First-principles data

Calculations on RbK2NpO5 (space group Immm) with r2SCAN yield a quadrupole coupling size (K) of 3.68 MHz, a highest NQR line (K) of 1.89 MHz, a field gradient Vzz (Np) of -48.9 ×10²¹ V/m² and a field gradient's asymmetry (Np) of 0.02.

With r²SCAN+U, we obtain for Mn2SnV3(PO4)6 (space group P1) a bulk over shear modulus of 2.48, a longitudinal sound speed of 7.89 km/s, a transverse sound speed of 4.04 km/s, a mean sound speed of 4.52 km/s, a Debye temperature of 581 K and a minimum lattice thermal conductivity of 1.7 W/(m K).

With r2SCAN, we obtain for BaAuGe (space group P2_13) a mean Bader charge (Ba) of 1.27 e, a mean Bader charge (Au) of -0.98 e and a mean Bader charge (Ge) of -0.30 e.

Calculations on Ba2Au5Zn5 (space group Amm2) with r2SCAN yield an electrons per atom (filled shells, Ba 5p) of 6.0, a band centre from the Fermi level (filled shells, Ba 5p) of -14.00 eV, an electrons per atom (filled shells, Au 5d) of 9.8, a band centre from the Fermi level (filled shells, Au 5d) of -4.76 eV, an electrons per atom (filled shells, Zn 3d) of 10 and a band centre from the Fermi level (filled shells, Zn 3d) of -7.61 eV.

Calculations on Sc3MgZn (space group Cmcm) with r2SCAN yield a mean Bader charge (Mg) of -0.07 e and a mean Bader charge (Zn) of -2.52 e.

Calculations on Hf4CrZn3 (space group P4/mmm) with r2SCAN yield a unscreened plasma energy of free electrons of 2.78 eV, a least unscreened plasma energy over polarisations of 1.49 eV, a lowest plasmon of 16.27 eV, a sunlight absorbed by an opaque piece of 47 %, a daylight through a 10 nm film of 20 % and a width of hyperbolic range of 0.00 eV.

Calculations on ErAu3Al7 (space group R-3c) with r2SCAN yield a unscreened plasma energy of free electrons of 3.61 eV, a least unscreened plasma energy over polarisations of 2.39 eV, a lowest plasmon of 15.68 eV, a sunlight absorbed by an opaque piece of 43 %, a daylight through a 10 nm film of 14 % and a width of hyperbolic range of 0.00 eV.

Calculations on Cs3NaAg2P2 (space group Pm) with r²SCAN+rVV10 shifted to the HSE06 gap yield a refractive index at 589 nm (at 32° from a) of 2.78, a refractive index at 589 nm (at 46° from c) of 3.44 and a refractive index at 589 nm (along b) of 3.75.